PBEsol (partly with r2SCAN force constants) + T-matrix and Boltzmann transport run on zincblende GaP in #216, Cu_{i} defect, charge +1, no free-carrier scattering, 1e20 defects/cm³ (remark: the same calculation in r2SCAN missed its lab check on dopants that give free carriers; the defect's scattering is probably a little low; may not be converged in the phonon mesh) finished: 200 K lattice thermal conductivity = 48.7 W/m·K, 400 K lattice thermal conductivity = 26.7 W/m·K, 600 K lattice thermal conductivity = 19.0 W/m·K
r2SCAN+rVV10 run on methylated amorphous SiO2 as a model for SiOCH, with 2.8 Si–CH3 nm⁻² and 1.4 OH nm⁻², bis(ethylcyclopentadienyl)ruthenium adsorbed on a full inhibitor layer of tris(dimethylamino)(methyl)silane (bound by SiMe(NMe2)3 + H* → SiC5H15N2* + C2H7N; 0.7 per nm²), 1.45 nm² cell (remark: one patch of a glass that a learned potential made; the slab may have a lower form) finished: shortest Ru–H distance between the molecule and the surface (Ru in the molecule, H in the surface) = 3.21 Å, elevation of the precursor's Ru above the highest non-hydrogen atom of the undisturbed layer = 0.3 Å, net Bader charge of the adsorbed molecule = 0.01 e
harmonic transition-state theory on rev-vdW-DF2 run on the reaction MoCp(CO)2(NO)* + O* → Mo(cyclo[CCHCHCHCH])(CO)2(NO)* + OH* on Mo(110) (remark: this method missed its lab check on barriers; a ligand is bound by another atom than usual; a much lower path may exist; further bonds break past the saddle) finished: log₁₀(k_−1/s⁻¹), reverse step, per site with θ = 1 for each reacting adsorbate, T = 300 °C = -1.5
r2SCAN-D4//ωB97X-D3(BJ) run on gas-phase dissociative electron attachment e⁻ + MoCp(NH2) → Mo(NH2) + Cp⁻ (remark: not checked against measurements; a structure keeps a stray imaginary mode) finished: thermodynamic threshold energy at 0 K = 1.89 eV
PBEsol ΔSCF on r2SCAN+rVV10 geometries run on bare (111)-oriented rhodium surface, C atom (bonded to 3 H and Al) of intact adsorbed AlMe2(OiPr), coverage 1.01 per nm² (remark: not checked against measurements; partly dissociated, with a bond stretched by over 18%; at best metastable, as a reacted form is lower) finished: C 1s CLS (reference: C bonded to 3 H and Al in gas-phase Al(CH3)2(OiPr), work function φ of the adsorbate-free surface added) = -1.12 eV
r2SCAN on r2SCAN+rVV10 geometries run on bare Si(100), with buckled dimers (p(2×2)), intact adsorbed GaMe3, coverage 0.85 per nm² (remark: at best metastable, as a reacted form is lower) finished: vacuum level with the adsorbate relative to that of the adsorbate-free surface = 0.37 eV
scalar-relativistic LDA run on isolated B⁰–Br⁰ atom pair, lowest electronic state found, relative to the separate atoms (remark: not checked against measurements) finished: two-body interaction energy at 1.5 Å separation = -3.126 eV, two-body interaction energy at 1.6 Å separation = -4.417 eV
transition-state theory on ωB97M-V//r2SCAN+rVV10 run on amorphous HfO2 film surface with an areal OH density of 6.7/nm², reaction O-H* + EtI → O-C2H5* + HI (EtI = iodoethane), 1.19 nm² cell, gas at 10 Pa (remark: not checked against measurements; one patch of a glass that a learned potential made) finished: E_A (Arrhenius) for volatile product desorption at 250 °C = 0.33 eV, log10(k_des/s⁻¹) of the gaseous product at 250 °C = 12.0
rev-vdW-DF2 run on AlMe3 adsorbed on bare TiN(100), coverage 0.86 per nm², intact (remark: the same calculation in r2SCAN+rVV10 missed its lab check) finished: adsorption energy relative to half a TMA dimer in the gas phase = -1.36 eV
HSE06 (relaxed in HSE06) + transition-state theory with r2SCAN prefactors run on V_O in amorphous In-Ga-Zn-O (In:Ga:Zn = 3:2:1 at. ratio), 174-atom sample no. 4 (remark: a learned potential made the glass; not checked against measurements; corrected for the glass's own relaxation; a lower path may be missing) finished: defect diffusivity at 100 °C in charge state +2, as log10(D in cm²/s) = -22.5, defect diffusivity at 200 °C in charge state +2, as log10(D in cm²/s) = -18.0, defect diffusivity at 300 °C in charge state +2, as log10(D in cm²/s) = -15.0, defect diffusivity at 400 °C in charge state +2, as log10(D in cm²/s) = -12.9
B2GP-PLYP-D3(BJ)//ωB97X-D3(BJ) run on the gas-phase dissociation AlH(NEtMe2) → Al(NEtMe2) + H (remark: not checked against measurements) finished: BDE at 0 K = 3.03 eV
LAK on r2SCAN geometries run on amorphous In-Zn oxide (In:Zn = 1:1), O atom (bonded to 4 In; 3.71 Å from the defect) at an O vacancy holding one H (charge +1; as H on metal; the missing O was bonded to 3 In and 1 Zn; nearest metals Zn at 2.0 Å, In at 2.2 Å, In at 2.2 Å, In at 2.7 Å and Zn at 3.3 Å) (remark: such values missed their lab check; a learned potential made the glass) finished: oxygen-17 quadrupolar coupling C_Q = 5.76 MHz
r2SCAN + Boltzmann transport with a constant mean free path run on PdBe12 in #139, r2SCAN structure (remark: not checked against measurements) finished: transverse ordinary magnetoresistance Δρ/ρ_0 (three-axis mean, B × mean free path = 100 T·nm) = 1.5 %, transverse ordinary magnetoresistance Δρ/ρ_0 (three-axis mean, B × mean free path = 1000 T·nm) = 45 %, ordinary (orbital) longitudinal magnetoresistance averaged over three axes at a field–mean-free-path product of 100 T nm = 0.36 %, ordinary (orbital) longitudinal magnetoresistance averaged over three axes at a field–mean-free-path product of 1000 T nm = 8.2 %
r²SCAN run on substitutional Ti on the W site in amorphous W2N, mean over sites (remark: not checked against measurements; a learned potential made the glass; sites were chosen for an easy hop of the host's atom) finished: E_bind to an adjacent W vacancy (> 0 for attraction) = 0.03 eV, E_a(vacancy hop) − E_a(W self-hop), from barrier difference minus vacancy binding = -0.99 eV
PBEsol on r2SCAN geometries run on TiC in #225, Ni_{Ti} defect, rich limits set by the pure elements or spontaneous vacancies, ignoring other compounds (remark: not checked against measurements) finished: dissolution energy of Ni from bulk Ni (Ti-rich) = 3.61 eV, dissolution energy of Ni from bulk Ni (C-rich) = 2.95 eV
unimolecular rate theory on ωB97M-V//PBE0-D3(BJ) run on gaseous MoO2Br2, 10 Pa in 100 Pa of N2 (remark: this method missed its lab check on main-group rates) finished: log10 of an upper bound on the summed rates of all one-step unimolecular decomposition channels in s⁻¹ at 100 °C = -29.5, log10 of an upper bound on the summed rates of all one-step unimolecular decomposition channels in s⁻¹ at 200 °C = -20.3, log10 of an upper bound on the summed rates of all one-step unimolecular decomposition channels in s⁻¹ at 300 °C = -14.4, log10 of an upper bound on the summed rates of all one-step unimolecular decomposition channels in s⁻¹ at 400 °C = -10.3, temperature giving an upper bound of 0.01 s⁻¹ on the total first-order rate constant for one-step unimolecular decomposition = 800 °C
ωB97M-V/C-PCM//B3LYP-D4 run on the aqueous cleavage of the Al-N bond of [Al(OH)3-NH2]⁻ (a cluster model of AlN in an alkali) by H3PO4, 3 further explicit waters, etchant at 1 mol/L, a path on which the metal first binds the new group (remark: this method missed its lab check; the change with temperature is unreliable; the metal has fewer neighbors than in many solids, so may react far more easily than its film; the metal may hold too few waters; ωB97M-V's barriers on metals are below measured ones) finished: lg(k/s⁻¹) per bond from Eyring theory at 80 °C and c(etchant) = 1 mol/L = 11.4, lg(k/s⁻¹) per bond from Eyring theory at 160 °C and c(etchant) = 1 mol/L = 11.9
HSE06 run on wurtzite GaN in P63mc, Rh on Ga's site (remark: less sure for a partly filled d or f shell; the host's gap may be too narrow) finished: transition level ε(2+/+) measured from the VBM = 0.88 eV, transition level ε(2+/+) measured down from the CBM = 2.33 eV, transition level ε(+/0) measured from the VBM = 1.45 eV, transition level ε(+/0) measured down from the CBM = 1.76 eV, transition level ε(0/-) measured from the VBM = 2.02 eV, transition level ε(0/-) measured down from the CBM = 1.20 eV
ωB97M-V//r2SCAN+rVV10 with a CCSD(T) cluster correction run on 2×1-reconstructed Si(001) with a single atomic layer of Ge at the surface, otherwise H-saturated, reaction GeH2* → Ge* + H2(g) (elimination from an adsorbed fragment; the group's H leaves with one of its own H atoms) bridging neighbouring atoms of two dimers in one row (Ge and Ge), 2.36 nm² cell (remark: not checked against measurements; a lower path may exist) finished: E_a = 1.81 eV, ΔE‡_rev (adsorbed products) = 1.22 eV
r²SCAN run on a-Al2O3 sandwiched between two TaN(001) electrodes, interface 2 (remark: one small model of the interface) finished: areal number density of N-Al interface bonds (electrode to oxide) = 4.8 per nm², mean N-Al bond length across the electrode/oxide interface = 1.95 Å, areal number density of Ta-Al interface bonds (electrode to oxide) = 0.8 per nm², mean Ta-Al bond length across the electrode/oxide interface = 2.71 Å, areal number density of Ta-O interface bonds (electrode to oxide) = 9.6 per nm², mean Ta-O bond length across the electrode/oxide interface = 2.21 Å
ωB97X-D3(BJ) run on gas-phase reaction Ti(N(CH3)2)4 + C6H5OH → Ti(OC6H5)(N(CH3)2)3 + HN(CH3)2, second reactant: a molecular model of a phenolic hydroxyl; surface modeled: an oxidised carbon mask, or a resist finished: 298 K reaction entropy at 1 bar = -1.7 J/(mol K), ΔZPE of reaction = 3.4 kJ mol⁻¹
ωB97M-V/SMD//B3LYP-D4 with 12 explicit outer waters run on [VF(OH)(H2O)4]⁺(aq), octahedral, triplet finished: sum of IAO charges on the outer-shell water molecules = 0.40 e
B2GP-PLYP-D3(BJ)//ωB97X-D3(BJ) run on gaseous In(O2CH)2, name: bis(formato)indium (remark: not checked against measurements) finished: vertical IE = 8.63 eV, adiabatic IE = 7.48 eV, E(neutral) − E(anion) with both at the neutral equilibrium geometry = 2.09 eV, EA_ad = 2.93 eV, anion vertical detachment energy = 3.64 eV
scalar-relativistic MP2 run on an isolated pair of neutral He and Bi atoms, lowest electronic state found, relative to the separate atoms (remark: not checked against measurements; lacks spin-orbit coupling, which matters here) finished: two-body interaction energy at 3.25 Å separation = 0.038 eV
PBEsol + defect scattering theory run on Mo3Al in #223, Co_{Al} defect (remark: not checked against measurements; the functionals differ widely) finished: dilute-limit defect resistivity per at.% = 36.9 μΩ cm per at.%
LC-ωPBE-D3(BJ)/SMD//B3LYP-D4 run on rupture of the Ti–N linkage of Ti(OH)3-NHTi(OH)3, a molecular model of the oxidised titanium nitride surface, by the F⁻ anion in aqueous medium, 3 further explicit waters, etchant at 1 mol/L, a path on which the metal first binds the new group (remark: this method missed its lab check; includes the metal's uptake of water; the metal may hold too few waters; forms with a further bridge, which can be much lower, were left out) finished: Gibbs free energy of association of the separated reactants into the reactant complex at 25 °C = -7.0 kJ mol⁻¹, ΔG‡(TS1) vs. separated reactants (Ti–F formation, 25 °C) = 0.3 kJ mol⁻¹, free energy at 25 °C of the intermediate with the bond unbroken and a new non-aqua ligand on the metal centre, relative to the isolated reactants = -34.5 kJ mol⁻¹, free energy of the second transition state (Ti–N bond breaking) relative to the isolated reactants at 25 °C = -9.6 kJ mol⁻¹, G(product complex) − G(separated reactants) at 25 °C = -70.7 kJ mol⁻¹
PBE0-D3(BJ) on r2SCAN+rVV10 geometries run on amorphous SiCN:H with a hydrogen content of 39 at.% (simulation cell Si36N22C28H54), reaction Si-C + HBr → Si-Br + H-C of one molecule with one Si-C bond, at one 1.87 Å bond picked for a low product, with the attacked Si bonded to 1 H, 1 N and 2 C, and the leaving C to 4 Si at angles of 104°, 108° and 129° to the bond (remark: barely checked against measurements; the glass is a bond-switching model; probably about 0.2 eV too low, to judge by coupled cluster on molecules; the highest of 2 saddles) finished: TS energy (relative to the isolated molecule and bare glass) = 0.83 eV, activation energy relative to the molecule's lowest-energy state next to the bond = 1.30 eV
PBE0-D3(BJ) run on gaseous Ti(OMe)4(thf), thf: tetrahydrofuran finished: shortest Ti-O bond length (center to ligand) = 1.798 Å, maximum Ti-O distance between the central atom and its ligands = 2.356 Å, central Ti atomic charge from intrinsic atomic orbitals = 1.52 e, Bader charge of the central Ti atom = 2.34 e
DLPNO-CCSD(T)/CBS//B3LYP-D4 plus ωB97M-V/SMD solvation run on reaction H2O2 + In(OH)2(OGa(OH)2(H2O))(H2O) → Ga(OH)2(OOH)(H2O) + In(OH)3(H2O) in water, undissociated molecules at 1 mol/L in pure water, no explicit solvent (remark: checked against only a few measurements) finished: ΔG at 25 °C = 39.9 kJ mol⁻¹
HSE06 on r2SCAN geometries run on amorphous InGaZnO4 (cooled at 270 K/ps), Ga atom (bonded to 4 O at 1.82 to 1.90 Å), defect-free, quenched sample 1 (remark: such values missed their lab check; a learned potential made the glass) finished: ⁷¹Ga NMR quadrupolar coupling parameter C_Q = 15.8 MHz
ωB97M(2)//PBE0-D3(BJ) run on the gas-phase reaction BMe2(NHtBu) → BMe2(NH2) + Me2C=CH2 (remark: not checked against measurements) finished: reaction enthalpy ΔH_r at T = 298 K = 59.2 kJ mol⁻¹
r2SCAN+rVV10 run on polar Pca2₁ Hf0.5Zr0.5O2 containing Al on 6.25% of cation sites together with compensating O-site vacancies on 1.56% of O sites, (001) film at 0% biaxial strain, one quasi-random Hf15Zr15Al2O63 cell, lowest unconstrained path found for polarization reversal in 32 formula units (remark: not checked against measurements; the saddle is unconfirmed) finished: polarization switching barrier = 23.7 meV per formula unit